Simulation summary

With transition-state theory on optB88-vdW//r2SCAN+rVV10, we obtain for the reaction [C4H10O3P]* + HfCp(NMe2)3 → NMe2* + [C4H10O3P]Hf(C5H5)(NMe2)2* (HfCp(NMe2)3 = (cyclopentadienyl)tris(dimethylamido)hafnium) at a full inhibitor layer of butylphosphonic acid (bound by BuPO3H2 → PC4H10O3* + ½ H2; 5.4 per nm²) on clean (111) facet of Cu (1.48 nm² cell, gas at 10 Pa) (remark: not checked against measurements; a higher saddle may lie on the way; a surface atom is drawn up, over an unknown barrier; an inhibitor lifts off the surface, over an unknown barrier; from a constrained structure, not a true saddle; the true top may be higher; with estimated vibrations) a kB T² d ln k/dT for the reaction from the adsorbed state at 250 °C of 0.61 eV, a decadic logarithm of the rate coefficient in s⁻¹ for reaction out of the adsorbed state at 250 °C of 6.8 and a base-10 logarithm of the per-site forward rate in s⁻¹ at 250 °C, assuming no reverse reaction of -1.8.